Simulation summary

With r2SCAN+rVV10, we obtain for a vacuum-separated Hf₀.₅Zr₀.₅O₂ (101) slab containing 8 cation planes and constructed from the non-centrosymmetric orthorhombic structure (space group Pca2_1) (polarization along c, alternating Hf and Zr planes, 2 F⁻ adsorbed on the positive surface and as many O replaced by F on the negative surface per 37 Å² cell) (remark: not checked against measurements; includes the effect of the field from its faces' net charge; it may have no barrier to the lower form; only metastable) an excess normal force per unit width per face along the 5.04 Å cell edge (positive in tension) of 0.87 N/m, a half the slab's total excess 2D stress perpendicular to the 5.04 Å lattice vector (tensile positive) of 5.23 N/m and a magnitude of the excess stress σxy per face (x along the 5.04 Å cell edge) of 0.83 N/m.